DFT results

[rev-vdW-DF2] Co(CO)4* ⟶ Co(CO)3* + CO* on Al/Co-terminated CoAl(110) with a CH3CH(CH2)CH3 areal density of 2.2 per nm², slab cell with a surface area of 0.91 nm²: Co-C distance in the transition state (breaking bond) = 2.50 Å, magnitude of the transition state's imaginary frequency (rigid slab) = 64 cm-1, net Bader charge on the adsorbate in the transition state = -1.36 e, zero-point correction to the forward barrier = -0.01 eV
[rev-vdW-DF2] the reaction Co(CH2CHCH2)(CO)* → Co(CH2CHCH2)* + CO* on Co/Si-terminated CoSi2(110): Co-C distance in the transition state (breaking bond) = 2.12 Å, magnitude of the transition state's imaginary frequency (rigid slab) = 141 cm-1, net Bader charge on the adsorbate in the transition state = -0.49 e, zero-point correction to the forward barrier = -0.01 eV